* Na2O2 (P-62m, no. 189): HSE06 formation energy per atom -1.1 eV atom⁻¹; vs experiment: formation enthalpy = -510.9 kJ/mol (298 K)
* GdPtZn (Pnma, no. 62): GGA-PBE formation energy per atom -0.9 eV atom⁻¹
* Fe2CoB (Pnma, no. 62): GGA-PBE formation energy per atom -0.2 eV atom⁻¹
* CsOH (P4mm, no. 99): r2SCAN+rVV10 formation energy per atom -1.4 eV atom⁻¹; vs experiment: CsOH (Cmcm): formation enthalpy = -417.2 kJ/mol (298 K)
* Li3Ni2SbO6 (C2/m): r2SCAN+U formation energy per atom -1.8 eV atom⁻¹
* FeV2O6 (C2/m, no. 12): r2SCAN+U formation energy per atom -2.2 eV atom⁻¹; vs experiment: FeV2O6 (phase not stated): formation enthalpy = -1899 kJ/mol (298 K)
* MoRuSi (Pnma): r²SCAN formation energy per atom -0.4 eV atom⁻¹
* KPt2B (I4/mmm, no. 139): r²SCAN formation energy per atom -0.3 eV atom⁻¹
* TiH2(BH4) (Pban, no. 50): r2SCAN+D4 formation energy per atom -0.2 eV atom⁻¹
* Co2(AsO4)(OH) (Pnnm, no. 58): r2SCAN+U formation energy per atom -1.4 eV atom⁻¹
* LiFe2F6 (I212121, no. 24): r2SCAN+U formation energy per atom -2.6 eV atom⁻¹
* InGa3N4 (Pmn21): HSE06 formation energy per atom -0.4 eV atom⁻¹
* Ag3WO3F3 (R3, no. 146): r²SCAN formation energy per atom -1.7 eV atom⁻¹
* WOCl4 (I4): r²SCAN formation energy per atom -1.4 eV atom⁻¹; vs experiment: formation enthalpy = -671.11 kJ/mol (single crystal, 298.15 K, solution calorimetry)
* MgCrF4 (Cc, no. 9): r2SCAN+U formation energy per atom -3.2 eV atom⁻¹
* RbTaS3 (Cmc21, no. 36): r2SCAN+rVV10 formation energy per atom -1.3 eV atom⁻¹